DFT results

At the PBE0-D3(BJ) level, gaseous SbMe2(NHMe) shows a minimum Sb-C distance from the central atom to a ligand of 2.150 Å, a longest Sb-C bond length, centre to ligand of 2.160 Å, a Sb-L bond length (L bound through N) of 2.035 Å, an IAO net atomic charge on the central antimony atom of 0.88 e and a QTAIM charge on the central Sb of 1.26 e.